ordered Hf0.5Zr0.5O2 [Pc], pair made of silicon incorporated on the hafnium sublattice and an oxygen vacancy defect, polar o-phase, alternating Hf/Zr (001) layers, q = +2, 3-coordinate O site, defect point group C1 by RPBE at r2SCAN's lattice → mean distance from Si to 4 O neighbours (for the defect's Si) 1.696 Å